First-principles data

* amorphous Ta2O5 with 4.7 OH per nm², surface Ta atom (bonded to 6 O; 3.8 Å below the adsorbate-free surface's top heavy atom) beside intact adsorbed pyridine, coverage 0.79 per nm²: r2SCAN+rVV10 (remark: one small patch, and a learned potential made the glass; the surface is metastable, as it has a lower form) smallest bonded Ta–O distance 1.87 Å, length of the longest tantalum–oxygen bond 2.30 Å